1. melt-quenched TaN film of about 10 Å thickness between two fcc Rh(111) crystals, energetically lowest of 3 small configurations, bottom layer first, close-packed directions parallel, twinned leads: RPBE (remark: the same calculation in r2SCAN missed its lab check; a learned potential made the glass; the film is partly ordered) unrelaxed work of separation at the weakest rigid cut 2.78 J/m^2, relaxed work of separation at the weakest rigid cut 2.67 J/m^2, W_sep (rigid), lower Rh to TaN 4.80 J/m^2, rigid W_sep between the TaN and the upper Rh 5.48 J/m^2